DFT results

Within r2SCAN+rVV10//rev-vdW-DF2, the reaction Ru(chd)(CO)* → Ru(chd)* + CO* on Ru(0001) (chd: 1,3-cyclohexadiene) (remark: this method puts whole depositions too far uphill) is found to have a reaction energy (each species adsorbed separately) of 0.17 eV. The reaction O-H* + AlCl3 → O-AlCl2* + HCl (first ligand exchange) on amorphous SiO$_2$ with 4.1 OH groups per square nanometer (1.45 nm² cell) was studied in transition-state theory on HSE06-D3(BJ)//r2SCAN+rVV10 (remark: r2SCAN+rVV10 missed its lab check on barriers; a lower path may exist; one patch of a glass that a learned potential made; the products lie above the transition state), where its log10 of the rate constant of crossing the barrier in s⁻¹ (from the adsorbed state, 100 °C) equals 3.0, its log10 of the rate constant of crossing the barrier in s⁻¹ (from the adsorbed state, 200 °C) equals 4.9, its log10 of the rate constant of crossing the barrier in s⁻¹ (from the adsorbed state, 300 °C) equals 6.1 and its log10 of the rate constant of crossing the barrier in s⁻¹ (from the adsorbed state, 400 °C) equals 6.9.